First-principles data

Formula & Case & Theory & Remark & Stable defect charge at E_F − E_V = 0, with E_V that of a-Al2O3 [e] & Defect charge state with the Fermi level at the conduction band edge of amorphous Al2O3 [e] \\
\hline
an O vacancy with added 2 H near the interface of amorphous Al2O3 on amorphous SiO2 & 1.2 Å into the amorphous Al2O3 from interface 1 & HISS & one site in one model; shallow levels aren't counted; the passivant doesn't stay bonded at the defect; a nearby site is lower; a lower state of another sort isn't counted; includes a wider rearrangement of the stack & 4 & 0.00 \\